Simulation summary

## gaseous GaBr3(OMe2)⁻, doublet, in loosely held pieces, anion of: tribromo(dimethyl ether)gallium
ωB97X-D3(BJ) results
ZPE: 2.265 eV

## NiGe2 [Cmce], r2SCAN structure, axes c < b < a
HSE results
ballistic-limit conductance per cross-sectional area, current crossing the (111) plane: 0.670 ×10¹⁵ S/m²

## *RhO(CH₂CHCHCH₂) → *Rh(CH₂CHCHCH₂) + *O over Rh(211)
optB88-vdW//rev-vdW-DF2 results
remark: this method puts whole depositions too far uphill
reaction energy with each species adsorbed separately: -0.27 eV

## Si (Fd-3m) doped with 0.781 at.% substitutional Ga (3.9×10²⁰ cm⁻³), periodic neutral impurities, r2SCAN lattice of the undoped host, spin-orbit coupling neglected
TASK on r2SCAN geometries results
remark: not checked against measurements
valence-band shift ΔE_v relative to the undoped crystal, aligned at the host cores: 0.090 eV
unfolded weight at the valence band edge E_v: 94 %
VBM weight on Ga: 3.9 %
ΔE_CBM (doped minus undoped, host cores aligned): 0.032 eV
band-unfolding weight of the CBM state: 99 %
atom-projected weight of Ga at the conduction band edge E_C: 0.6 %

## vanadium disilicide (VSi₂) [No. 180], free-standing [21̄1̄0] nanowire (d = 0.79 nm), wire stoichiometry V₆Si₁₂, 18 atoms in the 1D unit cell
r²SCAN results
remark: not checked against measurements; partly reconstructed from the ideal cut; magnetic here, unlike the bulk, perhaps spuriously
E − E_bulk per atom at 0 K: 0.859 eV per atom
excess energy per unit nominal surface area at 0 K: 2.19 J/m^2

## BN [F-43m], Si on B's site next to interstitial H, in its lowest form at each charge
r²SCAN results
remark: not checked against measurements
lowest eigenvalue of the elastic dipole tensor in charge state 0 (positive for lattice expansion): 18.5 eV
P_2 (q = 0), elastic dipole tensor eigenvalue with P_1 ≤ P_2 ≤ P_3 (positive for expansion): 26.3 eV
maximum eigenvalue of the elastic dipole tensor P_ij for q = 0 (positive = expansive): 26.3 eV

## (110)-oriented IrAl with Al(N(CH₃)₂)2Cp adsorbed on its Al/Ir-terminated surface
r2SCAN+rVV10//rev-vdW-DF2 results
remark: the same calculation in rev-vdW-DF2 missed its lab check
E_form vs. Al(N(CH₃)₂)2Cp(g): -4.21 eV
ΔE_form (ref. Al(s), CH₄(g), NH₃(g), H₂(g)): 6.24 eV

## loss of one H atom from adsorbed CHOH to the surface, forming HCO* and H*, on Al-terminated Al₃Ti(110)
harmonic transition-state theory on rev-vdW-DF2 results
remark: this method missed its lab check on barriers
lg(k_fwd/s⁻¹) at 200 °C: 8.6
lg(k_fwd/s⁻¹) at 300 °C: 9.3
lg(k_fwd/s⁻¹) at 400 °C: 9.8
log10 of the site-normalized backward rate constant in s⁻¹ at unit coverages, 300 °C: 3.2

## Sn_6 cluster on monolayer WSe₂, most stable cluster geometry obtained, surface reaction not included
rev-vdW-DF2 results
remark: the same calculation in r2SCAN+rVV10 missed its lab check
binding energy per atom relative to isolated adatoms (positive = bound): 1.79 eV
energy cost of splitting off one atom as an isolated adatom: 2.46 eV
splitting energy into 4-atom + 2-atom adsorbed clusters: 2.82 eV
splitting energy into 3-atom + 3-atom adsorbed clusters: 3.45 eV

## isolated neutral Cl–Ti atom pair, lowest-energy electronic solution found, classical scattering integral over the repulsive part of the pair potential, Ti impact on Cl at rest, energy as E_lab
scalar-relativistic r2SCAN results
remark: not checked against measurements
nuclear stopping power per unit atomic number density at 235 eV: 377 eV Å²
nuclear stopping power per unit atomic number density at 705 eV: 665 eV Å²
nuclear stopping power per unit atomic number density at 2350 eV: 1050 eV Å²
nuclear stopping power per unit atomic number density at 7051 eV: 1400 eV Å²

## the reaction SiF2CH3* → SiFCH3* + F* on Mo(110)
harmonic transition-state theory on RPBE//rev-vdW-DF2 results
lg(k_fwd/s⁻¹) at 200 °C: 6.5
lg(k_fwd/s⁻¹) at 300 °C: 7.7
lg(k_fwd/s⁻¹) at 400 °C: 8.5
log10 of the site-normalized backward rate constant in s⁻¹ at unit coverages, 300 °C: 10.2

## a-HfO₂ slab with 6.7 surface OH per nm², reaction HfCl4 → HfCl3* + Cl* at a full inhibitor layer of benzenethiol (bound by PhSH + OH* → C6H5S* + H2O; 4.2 per nm²), less one molecule per cell,, supercell area 1.19 nm², p_gas = 10 Pa
transition-state theory on optB88-vdW//r2SCAN+rVV10 results
remark: not checked against measurements; one patch of a glass that a learned potential made; the top may be a constrained point on the way into the layer; with estimated vibrations
log10 of the rate constant from the adsorbed state in s⁻¹ at 250 °C: 4.9

## zirconium disilicide (ZrSi₂) [No. 63], randomly distributed Zr vacancies, 2.9 defects per 100 lattice sites, i.e. 9% of the Zr sublattice
GGA-PBEsol results
typical Zr–Zr nearest-neighbor distance: 3.50 Å
typical shortest Zr–Si distance for each Zr atom: 2.67 Å
typical Si–Si nearest-neighbor distance: 2.48 Å

## amorphous In-Zn mixed oxide with a molar In-to-Zn ratio of 1:1, free of defects
LAK on r2SCAN geometries results
remark: such values missed their lab check; a learned potential made the glass
¹⁷O NMR quadrupolar coupling C_Q (mean absolute value, averaged over 4 melt-quench models): 2.42 MHz
lower end of the range of mean ¹⁷O C_Q magnitudes across 4 quenched samples: 2.36 MHz
¹⁷O ⟨abs(C_Q)⟩ (max over 4 quenched cells): 2.51 MHz
scatter (1σ) of the mean size of the quadrupole coupling C_Q of ¹⁷O (over 4 quenched samples): 0.07 MHz
mean size of the quadrupole coupling C_Q of ⁶⁷Zn (mean over 4 quenched samples): 21.1 MHz
mean size of the quadrupole coupling C_Q of ⁶⁷Zn (lowest of 4 quenched samples): 19.3 MHz

## reaction O₂CH(g) + e⁻ → HCO⁺(g) + O(g) + 2e⁻, parent molecule: the neutral radical of the formato ligand
CCSD(T)//ωB97X-D3(BJ) results
remark: not checked against measurements
thermodynamic threshold (T = 0 K): 12.25 eV

## OH-covered SiO₂ (0001) surface (α-quartz model) with 9.7 silanediol-type hydroxyls per nm², counted as OH, etch step (*O)SiF3 + HCl(g) → *OH + SiClF3(g) (HCl breaking the last Si-O back bond; once the site has reacted with 1 HF), cell area 1.44 nm²
HSE06-D3(BJ)//r2SCAN+rVV10 results
remark: not checked against measurements
energy of adsorption before the reaction step (negative if bound): -0.29 eV
net reaction energy including product desorption, relative to the separated reactants: 0.25 eV
reaction energy with products still adsorbed, relative to the separated reactants: -0.15 eV
ΔE_des of the gaseous product: 0.40 eV

## Si(100)-(2×1) with each dimer carrying NH₂ on one atom and H on the other, NH₂ always on the same side of the row, reaction N-H* + SiH2Cl2 → N-SiH2Cl* + HCl (first ligand exchange), surface supercell of 1.18 nm²
RPBE//r2SCAN+rVV10 results
remark: r2SCAN+rVV10 missed its lab check on barriers; a barrierless path may exist; a lower path may exist; the saddle covers only part of the step
ΔE‡ (from an intermediate): 0.08 eV
transition state energy with respect to the isolated reactants: 0.76 eV
effective energy barrier including the desorption step (largest climb from any state to any later state): 0.76 eV

## non-crystalline InGaZnO₄, Zn atom (bonded to 4 O; 2.99 Å from the defect) at an O vacancy (charge 0; the missing O was bonded to 1 In, 1 Ga and 1 Zn; nearest metals In at 1.4 Å, Ga at 1.6 Å, Zn at 2.3 Å, Zn at 2.8 Å and Zn at 3.0 Å)
r²SCAN results
remark: such values missed their lab check; a learned potential made the glass
⁶⁷Zn NMR quadrupolar coupling parameter C_Q: 30.0 MHz
electric-field-gradient (EFG) asymmetry η: 0.73

## isolated neutral Br–La atom pair, lowest unrestricted SCF solution located
scalar-relativistic r2SCAN results
remark: spin-contaminated, so the true ground state's may differ
N↑ − N↓ at 0.7 Å separation: 0.00
N↑ − N↓ at 1.4 Å separation: 2

## gas-phase reaction GaH2(SH) → GaH2 + SH
a collision-limit estimate on CCSD(T)//PBE0-D3(BJ) results
remark: not checked against measurements
log10 of the upper limit to the high-pressure-limit rate constant (s⁻¹) at 200 °C: -23.5
log10 of the upper limit to the high-pressure-limit rate constant (s⁻¹) at 300 °C: -16.4
log10 of the upper limit to the high-pressure-limit rate constant (s⁻¹) at 400 °C: -11.4

## 6-cation-layer brookite TiO₂(100) slab in vacuum, clean slab, indexed to a 9.2 × 5.4 × 5.1 Å bulk cell
one-shot HSE06 on r2SCAN+rVV10 orbitals and geometries results
remark: not checked against measurements; one-shot gaps come out too wide in this compound; the k-mesh can miss a band edge
electron affinity measured from the bulk E_C to the mean of the two surface vacuum levels: 4.47 eV

## bare W(110) slab, reaction [C5H13O2Si]* + Ru(tmm)(CO)3 → [C5H13O2Si]Ru(tmm)(CO)2* + CO (Ru(tmm)(CO)3 = tricarbonyl(trimethylenemethane)ruthenium) at a full inhibitor layer of trimethoxy(propyl)silane (bound by Si(nPr)(OMe)3 → SiC5H13O2* + CH2O* + ½ H2; 2.0 per nm²), supercell area of 1.48 nm²
r2SCAN+rVV10 results
remark: not checked against measurements; an unconfirmed saddle
TS energy relative to separated reactants: 1.33 eV
activation barrier relative to the adsorbed state: 2.02 eV

## gas-phase dissociative ionization e⁻ + BH(NMe2) → BH⁺ + NMe2 + 2 e⁻
r2SCAN-D4//ωB97X-D3(BJ) results
remark: not checked against measurements
thermodynamic threshold (T = 0 K): 14.31 eV

## gallium arsenide (GaAs) [No. 216], ordered substitutional alloy with S occupying 1/8 of the As sites, charge-neutral Ga₈As₇S cell with F4̄3m symmetry, under [111] uniaxial tensile stress, remaining stresses zero
r²SCAN results
strain energy at 11.9% tensile strain: 88.9 meV/atom
strain energy at 12.5% tensile strain: 97.1 meV/atom
strain energy at 15% tensile strain: 127.9 meV/atom

## glassy Si₃N₄, reaction Si-N + HF → Si-F + H-N of one molecule with one Si-N bond, one bond chosen for a low-lying TS, d(Si–N) = 1.78 Å, ∠Si–N–Si = 116° and 125° from this bond, 4 N on the attacked Si, 3 Si on the leaving N
r2SCAN+rVV10 results
remark: not checked against measurements; a learned potential made the glass
encounter complex energy relative to the infinitely separated molecule and glass: 0.09 eV

## HfF₃ + NH₃⁺ product channel in the gas-phase dissociation of HfF₃(NH₃)⁺
ωB97M-V//ωB97X-D3(BJ) results
remark: not checked against measurements
0 K dissociation energy: 5.22 eV

## gas-phase dissociative ionization e⁻ + AlMe2(OtBu) → AlMe2 + OtBu⁺ (rearranged) + 2 e⁻
r2SCAN-D4//ωB97X-D3(BJ) results
remark: not checked against measurements
thermodynamic threshold (T = 0 K): 10.74 eV

## Si₃₆O₇₅H₆ model of amorphous SiO₂ with a 1:6 OH-to-Si ratio, reaction Si-OH + NH3 → Si-NH2 + H2O of one molecule with one Si-OH bond, at one 1.61 Å bond in a linkage with Si–O–H angle 131°, chosen for a low saddle-point energy, nearest neighbours 4 O for the attacked Si and 1 H plus 1 Si for the leaving O
transition-state theory on r2SCAN+rVV10 results
remark: not checked against measurements; the glass is a bond-switching model; other bonds change too; may be several orders of magnitude too high; the highest of 2 saddles; no tunnelling or back reaction
lg k at 25 °C (rate constant k in s⁻¹, reactant molecule already beside the bond): -7.8
log₁₀ of the pseudo-first-order rate constant per bond in s⁻¹, in equilibrium with gas at 1 bar and 25 °C: -9.7

## rhenium substituting for molybdenum in a free-standing 2H Janus MoSSe single layer
dielectric-dependent range-separated hybrid r2SCAN results
remark: such values missed their lab check
(0/1+) defect level above the top of the valence band: 1.68 eV
(0/1+) defect level below the bottom of the conduction band: 0.91 eV
vacuum-aligned ε(+1/0): -4.65 eV
(1-/0) defect level above the top of the valence band: 2.48 eV
(1-/0) defect level below the bottom of the conduction band: 0.12 eV
vacuum-aligned ε(0/-1): -3.86 eV

## SiO₂ film on the Si(001) substrate in model 4, Si atom (bonded to 4 O at 1.56 to 1.76 Å; 2.5 Å from the defect's centre; 5.6 Å into the amorphous SiO2 from the interface) at a Si dangling bond (backed by three O) (charge +1; 4.3 Å into the amorphous SiO2 from the interface) in a stack
HSE06 ΔSCF results
remark: atoms' shifts narrowly missed their lab check; one small model of the interface; the frozen core made Si's shifts 12% too large in test molecules; includes this model's interface dipole
Si 2p XPS chemical shift from the mean binding energy inside the defect-free silicon: 5.61 eV

## wurtzite-type Al₀.₇₅Sc₀.₂₅N substituted with beryllium on 18.8% of the cation sites and compensating nitrogen vacancies on 6.25% of the nitrogen sites, cell and ions relaxed to zero stress, single Al₂₇Sc₁₂Be₉N₄₅ SQS cell
r2SCAN+rVV10 results
c-axis longitudinal acoustic velocity with piezoelectric stiffening: 8.58 km/s

## amorphous In-Zn oxide (In:Zn = 1:3), Zn atom (neighbours O at 1.92, 1.93 and 2.03 Å; nearest metal Zn at 2.59 Å; 1.8 Å from the defect) with the most spin in its sphere at an O vacancy (charge +1; the missing O was bonded to 2 In and 2 Zn; nearest metals Zn at 1.8 Å, Zn at 2.3 Å, In at 2.4 Å, In at 2.6 Å and Zn at 2.8 Å)
LAK on r2SCAN geometries results
remark: not checked against measurements; a learned potential made the glass; it may ionize in a larger cell; the isotropic part lacks core polarization; this form is never the stable one in HSE06
isotropic ⁶⁷Zn hyperfine coupling constant: 367 MHz
principal ⁶⁷Zn hyperfine coupling constant of smallest magnitude: 356 MHz
⁶⁷Zn HFC tensor principal value of intermediate magnitude: 357 MHz
⁶⁷Zn hyperfine tensor eigenvalue of greatest magnitude: 388 MHz